Simulation summary

Q: What does r2SCAN with a full core hole give for the O atom (of those within 4 Å) whose 1s level changes most at an O vacancy (charge 0) in amorphous Ga-Zn-O with Ga:Zn = 5:1 (remark: such values missed their lab check; a learned potential made the glass; some sites include a lasting rearrangement of the glass)?
A: The centre of gravity of the oxygen K-edge absorption spectrum over 528–548 eV, with 1 eV broadening and calibration to the measured peak of ZnO, averaged across the 3 sites with 2 Ga as bonded neighbours is 538.46 eV, the mean O K-edge absorption centroid energy of the 14 O atoms bonded to 2 Ga and 1 Zn (window 528–548 eV, broadening 1 eV, energy scale calibrated to the measured peak of ZnO) is 538.72 eV, the centre of gravity of the oxygen K-edge absorption spectrum over 528–548 eV, with 1 eV broadening and calibration to the measured peak of ZnO, averaged across the 7 sites with 3 Ga as bonded neighbours is 538.77 eV, the mean O K-edge absorption centroid energy of the 3 O atoms bonded to 3 Ga and 1 Zn (window 528–548 eV, broadening 1 eV, energy scale calibrated to the measured peak of ZnO) is 538.89 eV, the E_onset(defect) − E_onset(defect-free) for the O K edge of the same atom, averaged over 32 sites is -0.39 eV and the shift in the O K-edge onset energy relative to the same atom in the defect-free structure, lowest value among 32 sites is -1.50 eV.